{"compound": "WC-type hafnium monosulfide", "system": "gap: HSE06", "method": "r2SCAN, with independent particles", "thickness for an optical density of 3 at 193 nm [nm]": 48, "film's refractive index n at 193 nm": 2.75, "film's extinction coefficient k at 193 nm": 2.13}
{"compound": "ZnBiAs", "space_group": "P1, triclinic", "system": "gap: HSE06", "method": "r2SCAN, with independent particles", "thickness for an optical density of 3 at 193 nm [nm]": 54, "film's refractive index n at 193 nm": 0.89, "film's extinction coefficient k at 193 nm": 2.10}
{"compound": "Ruddlesden-Popper Sr2TiO4", "space_group": "I4/mmm", "system": "gap: HSE06", "method": "r2SCAN with the gap of HSE06, with independent particles", "thickness for an optical density of 3 at 193 nm [nm]": 128, "film's refractive index n at 193 nm": 2.09, "film's extinction coefficient k at 193 nm": 0.82}
{"compound": "YScS2", "space_group": "R-3m", "system": "gap: HSE06", "method": "PBEsol, with independent particles", "thickness for an optical density of 3 at 193 nm [nm]": 59, "film's refractive index n at 193 nm": 2.08, "film's extinction coefficient k at 193 nm": 1.79}